At the vdW-DF2 level, Ti(OiPr)4 adsorbed on bare TiN(111), ending in Ti (not dissociated, surface concentration 0.68E14 cm-2) (remark: the same calculation in r2SCAN+rVV10 missed its lab check; may include a change of the slab's magnetic state; at best metastable, as a reacted form is lower in r2SCAN+rVV10) shows an adsorption energy E_ads (negative = exothermic) of -2.95 eV.